{"formula": "Ca2ZnAsN", "sg": "P2_1/m", "case": "(012) facet", "xc": "r²SCAN", "ionization energy [eV]": 3.9}
{"formula": "CaNi2F6", "sg": "Pbcn", "case": "(311) surface", "xc": "r²SCAN", "ionization energy [eV]": 6.6}
{"formula": "CuAu-ordered Ga2AsP", "sg": "P-4m2", "case": "(112) surface", "xc": "r²SCAN", "ionization energy [eV]": 5.3}
{"formula": "Ga2Ti2O7", "sg": "P2_1/c", "case": "(001) facet", "xc": "r²SCAN", "ionization energy [eV]": 8.0}